DFT results

| crystal | space group | functional | remark | a-axis phonon-limited resistivity at 295 K [μΩ cm] | ρ_ph along the c axis at 295 K [μΩ cm] | direction-averaged phonon-limited resistivity at 295 K [μΩ cm] |
|---|---|---|---|---|---|---|
| WNi4 intermetallic | No. 87 | PBEsol + Boltzmann transport | the same calculation in r2SCAN missed its lab check | 31.8 | 19.1 | 26.0 |